First-principles data

At the ωB97M-V//ωB97X-D3(BJ) level, the post-reaction complex for the gas-phase silyl transfer Co(CH2CHCH2)(CO)3 + SiH2Cl2 → Co(SiHCl2)(CO)3 + CH3CHCH2 (calculated as a singlet) (remark: not checked against measurements) shows an enthalpy minus the summed enthalpies of the isolated reactants, all at 298 K of -81.5 kJ/mol.
At the ωB97M-V//ωB97X-D3(BJ) level, the pre-reaction complex of the gas-phase insertion HfI4 + SiCl2 → Hf(SiCl2I)I3 (calculated as a singlet) (remark: not checked against measurements) shows an enthalpy minus the summed enthalpies of the isolated reactants, all at 298 K of -36.4 kJ/mol.
According to ωB97M-V//ωB97X-D3(BJ), the reactant complex of the gas-phase protolysis Ru(EtCp)(dmpd) + HCl → Ru(dmpd)Cl + EtCpH (singlet; EtCpH: 1-ethylcyclopentadiene, dmpd: 2,4-dimethylpentadienyl) (remark: not checked against measurements) has an enthalpy minus the summed enthalpies of the isolated reactants, all at 298 K of -32.0 kJ/mol.
At the r2SCAN-D4//ωB97X-D3(BJ) level, the pre-reaction complex of the gas-phase oxidative addition IrCl(CO)2 + SiH2Cl2 → Ir(SiH2Cl)Cl2(CO)2 (calculated as a singlet) (remark: not checked against measurements) shows an enthalpy minus the summed enthalpies of the isolated reactants, all at 298 K of -59.6 kJ/mol.
According to r2SCAN-D4//ωB97X-D3(BJ), the product complex of the gas-phase reaction MoCl5 + Si(OH)(NH2)3 → Mo(OSi(NH2)3)Cl4 + HCl (doublet; second reactant: a molecular model of a silanol on nitride; surface modeled: silicon nitride) (remark: not checked against measurements) has an enthalpy minus the summed enthalpies of the isolated reactants, all at 298 K of -115.1 kJ/mol.
At the PBE0-D3(BJ)//ωB97X-D3(BJ) level, an intermediate of the gas-phase ligand exchange Rh(acac)(cod) + BH3 → RhH(cod) + BH2OC(CH3)(CHC(CH3)(O)) (singlet, with both the old and the new bonds; acac: acetylacetonate, cod: 1,5-cyclooctadiene) (remark: not checked against measurements) shows an enthalpy minus the summed enthalpies of the isolated reactants, all at 298 K of -94.2 kJ/mol.
At the ωB97M-V//ωB97X-D3(BJ) level, an intermediate of the gas-phase ligand exchange HfCl4 + AlH(CH3)2 → HfHCl3 + Al(CH3)2Cl (singlet, with both the old and the new bonds) (remark: not checked against measurements) shows an enthalpy minus the summed enthalpies of the isolated reactants, all at 298 K of -94.3 kJ/mol.
According to ωB97M-V//ωB97X-D3(BJ), the reactant complex of the gas-phase oxidative addition Ru(C2H5)Cp(CO) + SiH2Cl2 → Ru(SiH2Cl)(C2H5)CpCl(CO) (calculated as a singlet) (remark: not checked against measurements) has an enthalpy minus the summed enthalpies of the isolated reactants, all at 298 K of -114.2 kJ/mol.